DFT results

When AlIn₄As₃Se₃ in Pmm2, no. 25 is calculated with HSE, the net spin moment is 0.00 μ_B/atom. We ran r²SCAN+rVV10 on MoInO₄ in Cmmm, no. 65 (remark: the magnetic order is undecided) and found that its net spin moment is 0.17 μ_B/atom. When Cu₂₀O₄₀As₇P in P1, no. 1 is calculated with r²SCAN+U, the net spin moment is 0.00 μ_B/atom. When RuZnO₄ in Cmmm, no. 65 is calculated with r²SCAN+rVV10, the net spin moment is 0.00 μ_B/atom. We ran r²SCAN on ZnLi₂Ge₃ in P3m1, no. 156 and found that its net spin moment is 0.00 μ_B/atom. We ran r²SCAN on InAu₈Ag₂ in C2/m, no. 12 and found that its net spin moment is 0.00 μ_B/atom. When ThSm₃N₄ in Cmmm, no. 65 is calculated with r²SCAN (remark: 4f moments left out), the net spin moment is 0.00 μ_B/atom. When SrCrF4 in I4/mcm is calculated with r²SCAN (remark: the magnetic order is undecided), the net spin moment is 0.67 μ_B/atom. When BeCdSn2As4 in I-4 is calculated with r²SCAN, the net spin moment is 0.00 μ_B/atom. When Ca4S3 in R-3m is calculated with r²SCAN+rVV10, the net spin moment is 0.00 μ_B/atom. We ran r²SCAN on ZnAs₂ in P4₃2₁2, no. 96 and found that its net spin moment is 0.00 μ_B/atom. When Sb₂TeSe₂ in R-3m, no. 166 is calculated with optB86b-vdW, the net spin moment is 0.00 μ_B/atom.